YInSi2O7 in #5; mTASK; calculated energy band gap 6.04 eV
Sr2RuH6 in #225, +3% biaxial strain in the (001) plane; DD-r2SCANH; calculated energy band gap 4.61 eV
Ca2Cu2AsSb in #187, -2.4% biaxial strain in the (10-10) plane; MS-PBEl; calculated energy band gap 0.00 eV
AlTe in #160; TASK; calculated energy band gap 1.77 eV
hexagonal ZnS, +1.5% shear strain between [0001] and [1-100]; HSE06; calculated energy band gap 3.44 eV; vs experimental value: unstrained ZnS (2H, P63mc): band gap 3.91 eV (2 K, gap at Gamma)
NbRu3 in #25, on the lattice of MoRu3; HSE06; calculated energy band gap 0.00 eV; vs experimental value: unstrained NbRu3 (phase not stated): band gap 0 eV (a metal, no gap)
InGa5AlAs7 in #160; LDA (remark: doubtful: the gap is so narrow that the bands may be crossed or inverted); calculated energy band gap 0.04 eV
VCr3 in Immm; HSE06; calculated energy band gap 0.00 eV
AlBN2 in Cm, -0.75% biaxial strain in the (001) plane; HSE06; calculated energy band gap 4.21 eV
Hf3TiCN3 in #71; HSE06; calculated energy band gap 0.00 eV
VWRuC in P-6m2; SCAN; calculated energy band gap 0.00 eV
PtGaGe in F-43m; LDA; calculated energy band gap 0.00 eV
Cu2Zn4AlSi in P-6m2; HSE06; calculated energy band gap 0.00 eV
Ag4TiTe4 in #121; GGA-PBEsol; calculated energy band gap 0.97 eV
CaMg5P4 in P-3m1; HSE06; calculated energy band gap 1.95 eV
TiRuNiAl in #216, on the lattice of HfRuNiAl; HSE06; calculated energy band gap 0.00 eV
ZnBiI in #63; LDA; calculated energy band gap 0.00 eV
K2RuO2Cl4 in I4/mmm; HSE06; calculated energy band gap 3.20 eV
Mg5SSe4 in #71, +1.2% uniaxial strain along [010]; B1WC; calculated energy band gap 2.76 eV
GaAl5P3Sb3 in #25; HSE06; calculated energy band gap 0.78 eV
InGaAsP in #115, +0.75% uniaxial strain along [001]; HSE06; calculated energy band gap 1.14 eV
Sr2BiI in #166; LDA; calculated energy band gap 0.84 eV
Zr3S3Se2Te in #156, -0.8% biaxial strain in the (0001) plane; HSE06+D3(BJ); calculated energy band gap 0.00 eV
ZnGeO3 in R-3, on the lattice of ZnSnO3; optB88-vdW; calculated energy band gap 0.68 eV
BaMg2S3 in #71; HSE06; calculated energy band gap 2.94 eV
Sr3SiO5 in P-43m, on the lattice of Ba3SiO5; M05; calculated energy band gap 5.18 eV
ZnIn2GeN4 in #121; HSE06; calculated energy band gap 1.54 eV
WSnS2Te2 in C2; B3LYP; calculated energy band gap 2.15 eV
Mg2Sc6O in #225; HSEsol; calculated energy band gap 0.00 eV
B3AlP3As in #38; rSCAN (remark: doubtful: the gap is so narrow that the bands may be crossed or inverted); calculated energy band gap 0.14 eV
CaMo2O4 in Cmcm; PBEsol+DMFT; calculated energy band gap 0.00 eV
half-Heusler TiPtGe in #216, +1.5% uniaxial strain along [110]; evGW@r2SCAN; calculated energy band gap 1.37 eV